First-principles data

formula	space group	case	method	ground-state q_Bader(Te) [e]
zinc-blende gallium arsenide	F-43m, cubic	Mg-Te pair (Mg_Ga–Te_As), charge 0, atom: Te with 3 Ga at 2.65 Å and 1 Mg at 2.75 Å, part of the defect	r2SCAN	-0.69